Simulation summary

Task: estimate the rev-vdW-DF2 result for ordered V₃Te₀.₅Se₁.₅ (Amm2) (remark: doubtful: it relaxed to a cell whose proportions differ from the given one's by over 8%).
Answer: atomic volume 17 A^3/atom